Relaxed structures from a DFT study of interstitial O near the interface of Al2O3 on As-terminated In0.5Ga0.5As(001)

They can include metastable forms and reference structures, such as a clean host or a free molecule. Learned potentials proposed many of the starting structures, and made any amorphous part.

A periodic cell (Al58As56Ga24H4In24O82, charge -2), relaxed in HSE06:
248
Lattice="11.849 0 0 0 11.7451 0 -0.5169 -0.4714 31.2563" pbc="T T T"
As 0.9 0.729 0.239
As 7.964 2.147 0.159
As 4.175 4.752 0.228
As 8.106 7.759 0.292
As 10.637 4.829 0.402
H 5.265 5.787 0.448
As 0.648 6.493 0.494
As 9.594 9.707 0.646
As 3.423 9.327 0.664
In 11.793 2.756 1.562
In 5.738 2.93 1.614
In 5.77 8.734 1.556
Ga 2.634 11.469 1.611
Ga 8.518 0.035 1.695
Ga 2.614 5.723 1.889
Ga 8.994 5.925 1.865
In 11.688 8.599 1.874
As 4.124 1.304 2.984
As 10.07 1.387 3.099
As 7.37 4.392 3.1
As 4.18 7.189 3.181
As 7.252 10.188 3.182
As 1.413 4.111 3.285
As 1.376 10.121 3.304
As 10.137 7.276 3.507
Ga 2.846 2.701 4.65
Ga 8.675 2.816 4.573
In 5.649 11.652 4.624
In 5.705 5.697 4.675
Ga 2.797 8.625 4.674
Ga 8.637 8.738 4.748
In 11.564 11.602 4.655
In 11.713 5.627 4.767
As 1.417 1.265 6.102
As 7.314 1.335 6.072
As 4.174 4.168 6.142
As 10.028 4.202 6.149
As 7.279 7.199 6.144
As 4.133 10.13 6.131
As 1.449 7.156 6.161
As 10.034 10.151 6.189
In 5.758 2.738 7.641
In 11.677 2.739 7.585
Ga 2.794 5.655 7.585
Ga 8.67 5.717 7.593
In 11.657 8.623 7.606
In 5.713 8.666 7.636
Ga 2.756 11.554 7.613
Ga 8.662 11.619 7.594
As 10.07 1.283 9.047
As 4.141 7.118 9.044
As 4.148 1.259 9.087
As 1.414 4.218 9.052
As 7.326 4.247 9.085
As 10.048 7.157 9.071
As 1.404 10.083 9.081
As 7.332 10.135 9.073
Ga 2.783 2.752 10.531
Ga 8.722 2.759 10.506
In 11.632 5.65 10.528
Ga 2.765 8.552 10.514
In 11.649 11.558 10.542
In 5.7 5.682 10.578
Ga 8.69 8.651 10.553
In 5.758 11.565 10.596
As 4.198 9.966 11.938
As 1.384 1.319 11.975
As 7.375 1.342 12.009
As 10.094 4.139 12.01
As 1.369 7.105 11.982
As 7.313 7.157 11.997
As 10.083 10.1 12.028
As 4.143 4.171 12.053
Ga 2.806 11.492 13.25
Ga 8.675 5.62 13.391
Ga 8.762 -0.098 13.491
Ga 2.683 5.606 13.478
In -0.188 8.58 13.496
In -0.175 2.722 13.595
In 5.82 2.776 13.574
In 5.756 8.577 13.582
As 4.167 1.124 14.721
As 9.969 7.073 14.844
As 1.446 10.164 14.771
As 4.027 7.063 14.907
As 7.405 10.184 14.888
As 10.131 1.264 15.137
As 1.382 4.182 15.107
As 7.357 4.346 15.05
Ga 2.802 2.408 16.327
Ga 8.749 8.673 16.329
Ga 2.871 8.8 16.267
In 5.625 11.46 16.379
Ga 8.729 2.857 16.521
In 11.517 5.722 16.462
In 5.517 5.656 16.558
In -0.058 11.429 16.569
As 4.641 3.397 17.539
As 0.75 7.917 17.452
As 6.602 7.857 17.603
As 2.167 0.45 17.714
H 8.435 0.224 17.799
As 7.311 1.258 17.783
As 10.644 9.402 17.863
As 4.697 9.503 17.861
As 10.044 4.434 18.23
H 1.07 7.619 18.898
Al 3.122 4.022 19.221
O 0.058 1.998 19.747
O 1.536 4.694 19.787
Al -0.003 3.778 19.878
O 3.959 5.462 19.87
O 9.753 11.364 19.906
Al 1.643 1.13 19.984
Al 8.637 5.564 19.974
O 6.88 5.809 20.024
Al 6.94 7.711 20.067
Al 7.425 1.655 20.23
O 2.914 2.5 20.327
O 7.004 9.517 20.276
O 4.668 0.315 20.407
Al 10.46 1.098 20.367
O 9.076 2.282 20.355
O 8.852 7.315 20.412
Al 8.457 10.528 20.65
Al 5.738 10.764 20.744
O 6.101 2.73 20.805
Al 4.485 1.912 20.915
O 7.25 0.063 21.036
Al 5.377 5.646 21.071
Al 2.655 5.753 21.115
O 5.451 7.46 21.239
O 1.147 0.054 21.274
O 2.559 7.513 21.437
O 8.968 4.713 21.525
O 11.333 3.801 21.6
Al 10.065 7.925 21.656
O -0.23 9.06 21.707
O 11.484 6.708 21.831
Al 9.494 2.988 22.01
O 9.166 9.575 21.967
O 10.575 1.335 22.109
Al 4.113 8.3 22.079
O 4.756 10.011 22.086
O 4.023 5.045 22.176
Al 0.648 10.502 22.278
Al 1.006 7.907 22.351
O 1.695 5.129 22.511
O 6.507 5.05 22.535
O 4.427 2.572 22.62
Al 6.248 3.264 22.567
Al -0.04 5.187 22.614
O 7.876 2.415 22.703
Al 8.174 5.602 22.787
Al 2.95 3.814 22.933
O 1.927 9.502 22.995
Al -0.155 2.211 23.125
O 9.098 7.083 23.056
O 1.524 2.741 23.264
Al 9.645 10.281 23.467
Al 4.769 10.988 23.631
O 10.251 3.147 23.72
O 11.305 10.764 23.732
O 5.944 0.711 23.836
O 4.009 7.788 23.803
O 8.489 -0.252 24.044
Al 7.597 1.27 23.995
O 1.133 7.476 24.108
O 3.568 0.554 24.168
Al 4.661 1.991 24.431
O 6.151 3.228 24.415
O 8.409 4.896 24.413
O 11.415 5.322 24.394
O 6.046 9.927 24.439
Al 2.495 8.688 24.545
O 0.208 1.445 24.714
O 3.302 3.449 24.721
O 6.939 6.866 24.699
O 8.932 9.175 24.713
Al 8.657 7.413 24.758
Al 5.22 7.215 24.935
O 3.706 10.034 24.901
Al 10.012 4.357 24.957
Al 6.652 4.921 24.997
Al 7.618 10.283 25.041
Al 1.645 2.483 25.13
Al -0.099 -0.139 25.227
Al 0.765 6.256 25.336
O 4.972 5.526 25.368
Al 2.986 -0.219 25.689
O 7.968 1.66 25.74
Al 3.535 4.703 25.936
O 1.302 10.815 25.896
O 2.395 5.984 25.998
O 9.568 6.869 26.102
Al 5.204 9.873 26.059
O 2.466 1.372 26.298
O 4.941 2.018 26.272
O 1.003 3.664 26.257
O 2.162 8.515 26.315
O 10.446 0.215 26.415
O 5.143 8.149 26.437
Al 6.585 2.515 26.522
O 9.872 3.507 26.493
Al 9.531 1.751 26.599
O 6.855 4.268 26.665
O 7.011 10.214 26.664
O 4.342 11.148 26.946
O 0.281 6.789 26.996
Al 10.552 7.605 27.32
O 11.102 9.314 27.257
Al 1.094 9.63 27.316
Al 3.533 2.07 27.529
O 3.473 3.891 27.534
Al 2.122 7.087 27.489
Al 10.647 10.931 27.899
Al 1.112 3.658 27.984
Al 5.161 7.674 28.149
O 6.909 2.098 28.235
Al 9.682 3.766 28.315
Al 6.752 4.929 28.279
O 3.783 6.586 28.327
Al 7.684 10.047 28.288
O 9.386 1.982 28.381
O 8.429 8.508 28.435
O 0.475 11.169 28.376
O 6.569 6.659 28.474
O 9.041 11.19 28.584
O 1.851 2.146 28.661
O 11.349 4.134 28.69
O 1.768 8.548 28.661
Al 4.748 11.281 28.689
O 8.446 4.97 28.773
O 1.672 5.288 28.762
O 4.475 1.39 28.915
O 10.339 6.804 28.914
O 4.7 9.223 28.89
Al 3.576 4.937 29.023
O 6.559 11.235 29.029
Al 7.979 0.885 29.077
Al 8.433 6.888 29.127
O 5.451 4.164 29.192
Al -0.072 5.76 29.32
O 2.99 11.113 29.288
Al 1.547 0.499 29.367
Al 5.744 2.424 29.555
Al 3.034 9.348 29.624
H 9.489 9.431 30.468

A periodic cell (Al58As56Ga24H4In24O82, charge -1, net moment 1 μB), relaxed in HSE06:
248
Lattice="11.849 0 0 0 11.7451 0 -0.5169 -0.4714 31.2563" pbc="T T T"
As 7.988 2.145 0.119
As 4.212 4.723 0.191
As 0.934 0.753 0.256
As 10.663 4.832 0.328
As 0.675 6.504 0.31
As 8.156 7.761 0.271
H 5.276 5.783 0.421
As 9.627 9.721 0.619
As 3.968 9.916 0.726
In 11.8 2.798 1.553
In 5.788 2.961 1.582
Ga 8.556 0.053 1.673
In 5.979 8.63 1.724
Ga 2.572 5.697 1.77
Ga 9.067 5.915 1.844
In 11.728 8.549 1.791
Ga 2.614 11.691 1.783
As 4.195 1.405 3.064
As 10.093 1.412 3.083
As 7.412 4.415 3.073
As 4.127 7.202 3.093
As 1.4 10.095 3.25
As 7.351 10.236 3.246
As 1.428 4.148 3.272
As 10.181 7.301 3.481
Ga 8.703 2.84 4.577
In 5.734 5.743 4.618
In 11.601 11.617 4.622
Ga 2.871 2.784 4.685
Ga 2.822 8.654 4.673
In 5.687 11.669 4.664
In 11.736 5.658 4.769
Ga 8.716 8.762 4.781
As 1.443 1.288 6.081
As 7.348 1.368 6.087
As 4.21 4.249 6.142
As 10.052 4.224 6.145
As 7.302 7.226 6.121
As 4.155 10.143 6.134
As 1.477 7.183 6.159
As 10.101 10.184 6.205
Ga 8.698 -0.102 7.609
In 11.694 2.748 7.585
In 5.777 2.779 7.645
Ga 2.816 5.698 7.609
Ga 8.68 5.731 7.593
In 11.697 8.644 7.636
In 5.74 8.678 7.643
Ga 2.771 11.58 7.616
As 1.426 4.236 9.047
As 4.162 1.289 9.08
As 10.094 1.306 9.065
As 7.342 4.274 9.1
As 4.163 7.151 9.067
As 10.061 7.173 9.068
As 1.431 10.113 9.101
As 7.355 10.154 9.072
Ga 2.782 2.767 10.54
Ga 8.731 2.774 10.528
In 11.635 5.657 10.538
Ga 2.786 8.582 10.545
In 5.77 -0.16 10.596
In 5.71 5.701 10.604
Ga 8.703 8.663 10.564
In 11.666 11.577 10.572
As 1.393 1.341 12.008
As 7.382 1.349 12.022
As 10.097 4.155 12.034
As 1.374 7.119 11.985
As 7.32 7.179 12.018
As 4.212 10.001 11.966
As 10.088 10.113 12.041
As 4.137 4.185 12.059
Ga 2.818 11.519 13.297
Ga 8.665 5.627 13.42
Ga 8.762 -0.098 13.52
Ga 2.672 5.613 13.492
In -0.187 8.586 13.507
In -0.193 2.724 13.636
In 5.801 2.773 13.575
In 5.769 8.608 13.612
As 4.19 1.129 14.782
As 1.443 10.168 14.791
As 4.027 7.075 14.906
As 9.967 7.086 14.862
As 7.406 10.206 14.94
As 1.373 4.188 15.135
As 7.332 4.327 15.058
As 10.1 1.267 15.177
Ga 2.885 8.809 16.278
Ga 2.809 2.424 16.36
Ga 8.757 8.68 16.361
In 5.69 -0.218 16.484
In 5.513 5.659 16.543
In 11.477 5.708 16.489
Ga 8.62 2.8 16.575
In -0.068 11.432 16.588
As 0.749 7.903 17.457
As 4.6 3.453 17.634
As 6.601 7.842 17.626
As 2.167 0.45 17.727
As 10.655 9.395 17.903
As 4.7 9.505 17.873
H 8.383 0.281 17.958
As 7.256 1.312 18.001
As 9.905 4.439 18.204
H 1.081 7.621 18.916
Al 2.957 3.993 19.225
O 1.304 4.707 19.612
O 0.003 1.954 19.712
Al -0.195 3.724 19.817
O 3.627 5.53 19.919
O 9.706 11.303 19.942
Al 1.591 1.107 19.985
Al 8.518 5.513 20.002
O 6.744 5.766 20.098
Al 6.878 7.707 20.098
O 4.607 0.305 20.337
O 9.124 2.273 20.336
O 6.942 9.498 20.304
Al 10.43 1.037 20.356
O 2.817 2.531 20.364
O 8.771 7.252 20.475
Al 7.453 1.735 20.678
Al 2.122 5.954 20.744
Al 8.388 10.507 20.688
Al 5.669 10.763 20.73
Al 4.432 1.889 20.879
O 6.009 2.78 20.881
Al 5.126 5.726 20.879
O 7.18 0.022 21.116
O 5.292 7.479 21.165
O 1.13 0.02 21.283
O 2.43 7.587 21.387
O 8.94 4.665 21.519
O 11.322 3.789 21.585
Al 10.051 7.906 21.662
O -0.207 6.605 21.802
O -0.279 9.012 21.773
Al 9.538 2.957 22.007
O 9.127 9.538 21.975
O 10.604 1.279 22.094
O 4.451 4.669 22.14
Al 3.996 8.325 22.061
O 4.667 10.013 22.069
O 1.895 5.108 22.288
Al 0.62 10.48 22.302
Al 0.962 7.904 22.447
O 7.899 2.277 22.515
Al 5.871 3.574 22.538
O 4.258 2.352 22.617
Al 0.148 5.068 22.632
Al 2.987 3.733 22.801
O 6.682 5.153 22.921
Al 8.352 5.577 22.859
Al -0.152 2.133 23.135
O 9.253 7.07 23.095
O 1.885 9.47 23.055
O 1.425 2.898 23.273
Al 9.62 10.285 23.459
Al 4.72 10.92 23.639
O 10.259 3.066 23.734
O 11.288 10.742 23.744
O 3.982 7.758 23.778
O 5.906 0.59 23.865
Al 7.518 1.292 23.913
O 8.435 -0.258 23.996
O 3.513 0.473 24.188
O 1.108 7.437 24.191
O 6.146 3.12 24.304
Al 4.646 1.889 24.389
O -0.296 5.225 24.402
O 5.999 9.801 24.414
O 8.578 4.953 24.512
Al 2.487 8.637 24.602
O 0.323 1.359 24.666
O 3.305 3.441 24.663
O 8.936 9.191 24.72
Al 6.706 4.943 24.835
O 7.032 6.943 24.823
Al 8.751 7.416 24.79
Al 5.29 7.248 24.885
O 3.68 9.977 24.95
Al 10.127 4.291 24.971
Al 7.569 10.261 24.967
Al 1.672 2.494 25.12
Al -0.073 -0.184 25.233
O 4.993 5.542 25.252
Al 0.715 6.257 25.468
Al 2.97 -0.251 25.722
O 7.982 1.668 25.669
Al 3.576 4.713 25.859
O 2.378 5.953 26.046
O 9.813 6.932 26.044
O 1.304 10.771 25.951
Al 5.196 9.835 26.062
O 4.965 1.958 26.222
O 2.481 1.362 26.306
O 0.995 3.612 26.281
O 10.489 0.228 26.412
Al 6.595 2.508 26.445
O 5.109 8.117 26.435
O 2.122 8.455 26.379
O 9.922 3.463 26.502
Al 9.521 1.733 26.566
O 6.832 4.263 26.551
O 7.003 10.195 26.617
O 4.346 11.112 26.962
O 0.289 6.728 27.263
O 11.145 9.349 27.339
Al 10.398 7.742 27.443
Al 1.119 9.61 27.387
Al 3.594 2.063 27.482
O 3.569 3.875 27.456
Al 2.192 7.042 27.554
Al 10.709 10.992 27.919
Al 1.14 3.61 28
Al 5.195 7.647 28.131
O 6.945 2.086 28.168
Al 6.776 4.911 28.169
Al 7.75 10.013 28.2
Al 9.717 3.73 28.314
O 8.564 8.453 28.254
O 9.413 1.94 28.37
O 3.834 6.561 28.358
O 6.623 6.653 28.434
O 0.532 11.19 28.427
O 9.078 11.16 28.565
O 1.923 2.144 28.686
O -0.47 4.149 28.656
O 8.453 4.931 28.708
O 1.77 5.212 28.743
O 1.833 8.535 28.748
Al 4.807 11.292 28.677
O 4.53 1.386 28.884
O 4.755 9.181 28.908
Al 7.998 0.858 29.034
Al 3.637 4.876 28.972
Al -0.014 5.851 29.013
O 10.275 6.792 28.955
O 6.617 11.194 28.986
O 5.5 4.163 29.143
Al 8.426 6.842 29.096
O 3.057 11.11 29.32
Al 1.622 0.513 29.396
Al 5.802 2.429 29.5
Al 3.114 9.351 29.627
H 9.481 9.459 30.43

A periodic cell (Al58As56Ga24H4In24O81), relaxed in r2SCAN:
247
Lattice="11.849 0 0 0 11.7451 0 -0.5169 -0.4714 31.2563" pbc="T T T"
As 7.981 2.144 0.121
As 4.182 4.735 0.194
As 8.301 7.806 0.198
As 0.948 0.717 0.296
As 10.638 4.833 0.307
As 0.628 6.527 0.251
H 5.255 5.785 0.425
As 9.733 9.812 0.581
As 3.755 9.518 0.972
In 6.226 8.907 1.414
In -0.015 2.826 1.544
In 5.75 2.963 1.54
Ga 8.597 0.124 1.662
Ga 2.494 5.761 1.676
Ga 9.095 5.951 1.836
In 11.761 8.584 1.782
Ga 2.579 11.633 1.872
As 3.883 7.609 2.681
As 4.179 1.411 3.039
As 7.39 4.471 2.992
As 10.074 1.524 3.076
As 1.441 4.226 3.245
As 7.396 10.32 3.235
As 1.262 10.197 3.34
As 10.187 7.348 3.467
Ga 2.87 2.84 4.631
Ga 8.67 2.922 4.578
In 5.879 5.817 4.633
In 5.681 -0.03 4.651
In 11.521 0.034 4.686
Ga 2.723 8.758 4.654
In 11.729 5.699 4.765
Ga 8.755 8.84 4.754
As 4.189 4.383 6.043
As 1.454 1.39 6.077
As 7.329 1.434 6.067
As 10.028 4.287 6.139
As 1.466 7.241 6.141
As 7.327 7.36 6.13
As 4.126 10.193 6.101
As 10.074 10.263 6.222
Ga 2.766 -0.098 7.595
Ga 8.665 -0.032 7.619
In 11.681 2.821 7.597
In 5.762 2.886 7.598
Ga 2.806 5.779 7.597
Ga 8.679 5.792 7.601
In 11.694 8.716 7.63
In 5.703 8.764 7.653
As 4.149 1.378 9.035
As 1.427 4.313 9.031
As 10.076 1.364 9.058
As 7.331 4.341 9.085
As 4.151 7.206 9.061
As 10.049 7.247 9.056
As 1.433 10.186 9.084
As 7.332 10.226 9.074
Ga 2.771 2.827 10.525
Ga 8.718 2.83 10.521
In 11.621 5.722 10.534
Ga 2.772 8.642 10.534
In 5.745 -0.076 10.588
In 11.652 -0.115 10.57
In 5.696 5.755 10.611
Ga 8.684 8.726 10.561
As 4.195 10.06 11.945
As 1.389 1.397 11.987
As 7.375 1.409 12.015
As 10.081 4.209 12.019
As 1.366 7.179 11.973
As 7.317 7.232 12.01
As 10.072 10.16 12.033
As 4.122 4.229 12.05
Ga 2.797 -0.182 13.283
Ga 8.655 5.676 13.417
Ga 8.747 -0.052 13.513
Ga 2.655 5.659 13.478
In -0.207 8.626 13.51
In -0.201 2.773 13.623
In 5.79 2.82 13.582
In 5.752 8.655 13.603
As 4.17 1.164 14.763
As 1.429 10.214 14.778
As 4.009 7.109 14.888
As 9.957 7.113 14.869
As 7.401 10.243 14.931
As 1.37 4.23 15.122
As 7.328 4.376 15.056
As 10.092 1.307 15.158
Ga 2.795 2.454 16.35
Ga 2.861 8.837 16.263
Ga 8.74 8.708 16.362
In 5.656 -0.2 16.471
In 5.48 5.68 16.544
In 11.475 5.729 16.504
Ga 8.63 2.847 16.559
In -0.088 11.464 16.59
As 0.752 7.927 17.462
As 4.579 3.466 17.622
As 6.581 7.856 17.617
As 2.152 0.485 17.714
H 8.39 0.291 17.89
As 7.269 1.327 17.949
As 10.639 9.416 17.912
As 4.668 9.525 17.87
As 9.926 4.441 18.227
H 1.092 7.658 18.92
Al 2.961 3.967 19.256
O 1.315 4.667 19.627
O 0.016 1.932 19.749
Al -0.175 3.703 19.86
O 9.665 11.311 19.905
Al 1.595 1.054 20.001
O 3.635 5.486 19.97
Al 8.51 5.511 19.995
O 6.74 5.732 20.079
Al 6.826 7.691 20.082
O 4.528 0.263 20.295
O 9.13 2.265 20.342
O 6.902 9.493 20.293
Al 10.438 1.014 20.363
O 2.821 2.494 20.396
O 8.708 7.284 20.459
Al 7.435 1.741 20.561
Al 8.315 10.558 20.635
Al 5.607 10.741 20.704
O 5.995 2.768 20.789
Al 2.123 5.907 20.816
Al 4.443 1.848 20.865
Al 5.143 5.658 20.914
O 7.11 0.051 21.062
O 1.068 -0.131 21.202
O 5.32 7.428 21.198
O 2.486 7.548 21.428
O 8.967 4.68 21.515
O 11.354 3.776 21.646
Al 9.828 8.059 21.653
O -0.347 8.788 21.805
Al 9.513 2.946 22.012
O 9.064 9.649 21.969
O 10.594 1.246 22.101
Al 4.028 8.275 22.092
O 4.656 9.983 22.076
O 4.519 4.562 22.161
O 1.977 4.971 22.336
Al 0.587 10.354 22.273
O 7.807 2.331 22.486
Al 5.979 3.48 22.519
Al 0.976 7.753 22.489
O 4.352 2.244 22.621
Al 0.207 5.173 22.581
Al 3.047 3.602 22.795
O 6.718 5.1 22.941
Al 8.376 5.566 22.877
Al -0.157 2.133 23.138
O 9.244 7.098 23.071
O 1.832 9.386 23.077
O 1.517 2.686 23.256
Al 9.597 10.369 23.462
O 10.195 2.997 23.739
O 11.292 10.711 23.709
Al 4.721 10.876 23.652
O 3.997 7.719 23.813
O 5.928 0.522 23.931
Al 7.49 1.36 23.94
O 8.43 -0.187 23.985
O 3.512 0.427 24.211
O 6.203 3.039 24.344
O 1.13 7.363 24.262
Al 4.659 1.83 24.414
O -0.262 5.136 24.386
O 5.997 9.743 24.422
O 8.608 4.941 24.525
Al 2.489 8.587 24.629
O 0.237 1.373 24.727
O 3.353 3.36 24.674
O 8.911 9.244 24.699
O 7.055 6.93 24.832
Al 8.751 7.468 24.786
Al 6.739 4.906 24.85
Al 5.311 7.22 24.919
Al 10.143 4.241 24.956
O 3.684 9.937 24.962
Al 7.539 10.331 24.952
Al 1.684 2.425 25.116
Al -0.072 -0.221 25.217
O 5.031 5.5 25.271
Al 0.76 6.12 25.485
Al 2.958 -0.309 25.741
O 8.004 1.642 25.703
Al 3.617 4.648 25.861
O 1.293 10.715 25.941
O 9.844 6.944 25.996
O 2.436 5.902 26.068
Al 5.194 9.807 26.081
O 2.472 1.304 26.328
O 4.981 1.871 26.253
O 1.045 3.594 26.279
O 10.493 0.151 26.423
O 2.182 8.428 26.425
Al 6.606 2.459 26.466
O 9.963 3.423 26.497
O 5.142 8.092 26.484
Al 9.563 1.686 26.554
O 6.847 4.215 26.573
O 6.993 10.245 26.615
O 4.281 11.009 27.051
O 0.32 6.663 27.253
Al 10.444 7.707 27.407
O 11.188 9.306 27.369
Al 1.158 9.567 27.414
Al 3.607 1.99 27.498
O 3.6 3.806 27.467
Al 2.229 6.995 27.561
Al 10.745 10.949 27.939
Al 1.158 3.545 28.009
O 6.947 2.026 28.19
Al 6.786 4.854 28.193
Al 5.214 7.601 28.175
O 8.565 8.421 28.198
Al 7.765 9.988 28.183
Al 9.734 3.686 28.297
O 9.431 1.899 28.367
O 3.858 6.507 28.38
O 6.641 6.599 28.457
O 0.589 11.142 28.451
O 9.102 11.118 28.585
O 1.94 2.077 28.716
O -0.454 4.095 28.663
O 8.475 4.887 28.702
O 1.788 5.148 28.749
O 1.844 8.466 28.794
Al 4.799 11.192 28.762
O 4.52 1.302 28.919
O 10.288 6.75 28.91
Al 8.022 0.818 29.039
Al 3.649 4.82 28.974
Al 0.004 5.808 28.974
Al 8.451 6.809 29.031
O 4.759 9.092 29.037
O 6.626 11.124 29.03
O 5.51 4.102 29.17
Al 1.664 0.446 29.457
Al 5.797 2.362 29.506
O 3.095 10.996 29.542
Al 3.112 9.211 29.752
H 9.609 9.535 30.397
